DFT results

We ran hybrid DFT (HSE06) on an O monovacancy adjacent to Hf-site Sr (VO–SrHf) in monoclinic HfO2 (charge +1, spin 1/2, on the O site with 3 Hf at a mean 2.08 Å, about C1 symmetry, nucleus: Sr with 7 O at 2.29 to 3.08 Å, part of the defect, 2.34 Å from the atom with the most spin) (remark: this charge is never the stable one; the sign means little, as η is near 1) and found that its CQ(⁸⁷Sr) is 124 MHz and its asymmetry of the EFG tensor is 0.98.

When Sr on La's site next to interstitial H in hexagonal La2O3 (space group P-3m1) (charge -1, spin 1/2, about Cs symmetry, nucleus: Sr with 7 O at 2.44 to 2.87 Å and 1 H at 2.71 Å, part of the defect, 2.71 Å from the atom with the most spin) is calculated with r2SCAN on HSE06 geometries (remark: this charge is never the stable one), the CQ(⁸⁷Sr) is 52.3 MHz and the net spin within the atom's Voronoi cell is -0.003 electrons.